First-principles data

At the DFT (LDA) level, a neutral Li interstitial in HfSn2SiO8 (Immm) (24-atom cell, from the pure elements) (remark: doubtful: it includes the strain energy of another functional's geometry) shows a formation enthalpy of 2.4 eV.

According to MS0, Au substituting for Pt (site 2 of 2) in MgScPt4Si2 (Amm2) (1 in 12) (remark: doubtful: it includes the strain energy of another functional's geometry) has a substitution energy of 0.8 eV.

According to MS0, tetragonal ZrCoCu2 (I4/mmm, no. 139) (remark: doubtful: it includes the strain energy of another functional's geometry) has an E_f of -0.1 eV/atom.

According to vdW-DF2, orthorhombic IrAl3 (Cmcm, no. 63) (remark: doubtful: it includes the strain energy of another functional's geometry) has an E_f of -0.6 eV/atom.

According to HSE03, a (110)-oriented surface of tetragonal Fe5PtPd3Ni (P4mm, no. 99) (3.7 Å film) has a calculated electronic band gap of 0.0 eV.

According to PET-OMAD-S (machine-learned potential), Zn_Ga in tetragonal La2Cu2Ga (P4/mbm, no. 127) (1 in 6) has a substitution energy of 0.6 eV.

At the DFT-r2SCAN level, orthorhombic ZnHgPb8Se8Te2 (Amm2, no. 38) shows a mass per unit volume of 7.895 g/cm3, a ⟨dNN⟩ of 2.831 angstrom, a unit-cell parameter a of 6.242 angstrom, a b lattice parameter of 6.242 angstrom, a c of 30.34 angstrom and a mean separation ⟨d⟩ between mercury and its 6 closest neighbors of 3.030 angstrom.

According to DD-RSH-CAM, Mg_Zn in orthorhombic zinc silicon nitride (Pna21, no. 33) (1 in 8) has a calculated max. energy gap near EF of 5.635 eV and a calculated energy gap between occupied and unoccupied states of 5.635 eV.

According to DFT-r2SCAN, Fe_Ni in tetragonal nickel diselenide (NiSe2) (I41/amd, no. 141) (1 in 8) has a DOS near EF (about ±0.4 eV) of 0.448 states/eV per atom, a degree of spin polarisation around EF of -7.45 %, a total magnetization of the cell of 1.875 μB and a maximum spin magnetic moment on a single atom of 2.267 μB.

At the HSEsol level, Se_S^0 (next to 2 Hf and 1 Ti) in a sheet of Hf2TiS4Se2 (27-atom cell) shows an ionisation energy of 6.3 eV.

According to MACE-MPA-0 (machine-learned potential), orthorhombic BaSnBi2 (Cmcm, no. 63) has an E_f of -0.4 eV/atom.

At the DFT-HSE06 level, S_As (site 2 of 2) in orthorhombic ordered InAs0.75Sb0.25 (Pmm2, no. 25) (1 in 12) (remark: doubtful) shows a substitution energy of 0.3 eV.

According to HISS, rhombohedral MnHfF6 (R-3, no. 148) has a maximum spin magnetic moment on a single atom of 4.490 μB.

At the DFT-r2SCAN level, Lu_Ti in titanium nitride (TiN) (1 in 16) shows a DOS near EF (about ±0.4 eV) of 0.384 states/eV per atom.

At the BEEF-vdW level, a (100)-oriented surface of tetragonal CaGa4 (I4/mmm, no. 139) (8.6 Å film) shows a vacuum work function of 4.1 eV.

At the DFT-HSE06 level, V_Al^0 in tetragonal Hf2Ga2Al (P4/mbm, no. 127) (40-atom cell) shows a DOS near EF (about ±0.4 eV) of 0.311 states/eV per atom.

At the DFT-PBEsol level, RuNiGe4 (I4/mcm) shows a DOS near EF (about ±0.4 eV) of 0.407 states/eV per atom, a polycrystalline shear modulus in the Voigt-Reuss-Hill approximation of 58.18 GPa, a polycrystalline Young's modulus (Hill) of 154.7 GPa, an elastic stiffness c11 of 258.8 GPa, an elastic stiffness c12 of 74.46 GPa and an elastic stiffness c13 of 103.7 GPa.

At the BEEF-vdW level, tetragonal IrRh3Co4Al8 (P4/mmm, no. 123) shows an E_f of -0.8 eV/atom.

According to r2SCAN+rVV10, trigonal LaCu2P2 (P-3m1, no. 164) has a DOS near EF (about ±0.2 eV) of 0.564 states/eV per atom.

At the DFT-HSE06 level, Ti2W2C3 (C2/m) (remark: doubtful: it includes the strain energy of another functional's geometry) shows an E_f of -0.6 eV/atom.

At the AM05 level, a neutral Pd-on-Ta antisite in TaPdZn2 (P4/mmm) (32-atom cell, from the pure elements) (remark: doubtful: it includes the strain energy of another functional's geometry) shows a formation enthalpy of -0.3 eV.

According to r2SCAN+SOC, a neutral Zn vacancy in Mg4Rh5Zn (P4/mmm) (40-atom cell) has a DOS near EF (about ±0.4 eV) of 0.803 states/eV per atom.

According to r2SCAN+D3(BJ), a neutral Ag vacancy in AgBiSBr2 (Cmcm) (30-atom cell, from the pure elements) has a formation enthalpy of 0.7 eV.

According to DFT-PBEsol, V_Sn^0 in tetragonal WMoSn (I4/mmm, no. 139) (30-atom cell) has a DOS near EF (about ±0.4 eV) of 0.517 states/eV per atom.